Computed values

- Zn5S4Se (R3m): GGA-PBEsol mean electron effective mass 0.15 electron masses
- hexagonal ordered In₀.₅Ga₀.₅S (P6₃mc), isolated sheet, 3 layers: LDA (remark: doubtful) electron affinity 5.57 eV